Computed values

clean Pd(111), O atom (bonded to Ru, and to Pd of the surface; one of 3 alike) of intact adsorbed RuO4, surface coverage 0.95 nm⁻²; r2SCAN+rVV10; internuclear distance of the oxygen-ruthenium bond 1.77 Å; O–Pd(surf) bond length 2.03 Å; height h above the top non-H atom of the adsorbate-free slab 2.1 Å